Computed values

According to r2SCAN, a Ga atom (bonded to 4 O; 3.96 Å from the defect) at an O vacancy holding two H (charge 0; as two H on metals; the missing O was bonded to 2 Ga and 1 Zn; nearest metals Ga at 1.9 Å, Zn at 2.1 Å, Ga at 2.5 Å, Ga at 3.1 Å and Zn at 3.4 Å) in a-InGaZnO4 (remark: not checked against measurements; a learned potential made the glass; with the core hole its sign may differ) has an initial-state Ga 1s binding-energy shift (relative to its element's mean in the defect-free film) of 0.22 eV and an initial-state Ga 1s binding-energy shift (relative to the same atom without the defect) of 0.07 eV.